Formula; Symmetry; System; Functional; Remark; Maximum zone-center phonon frequency (no LO-TO splitting) [cm-1]
trigonal Zn3SeTe2; #156; -; PET-OMAD-S+D3(BJ) (machine-learned potential); without LO-TO splitting; 237
NiVO3; Cmcm; -; MACE-MPA-0 (machine-learned potential); without LO-TO splitting; 940
tetragonal LiPt6Zn; #123; -; PET-OMAD-S (machine-learned potential); without LO-TO splitting; 372
rhombohedral ScInN2; #166; -4.5% [0001] uniaxial strain; MACE-MPA-0 (machine-learned potential); without LO-TO splitting; 513
tetragonal MnCoPdFe; #99; -; MACE-MPA-0 (machine-learned potential); without LO-TO splitting; 216
orthorhombic Ti2TaMoSi4; #25; -; SevenNet-l3i5 (machine-learned potential); without LO-TO splitting; 401
L12 Au3Ni; -; under an applied pressure of 2 GPa; EAM (force field); without LO-TO splitting; 161
fluorite-type PtSn2; Fm-3m; -2.4% biaxial strain in the (001) plane; PET-OMat-S (machine-learned potential); without LO-TO splitting; 144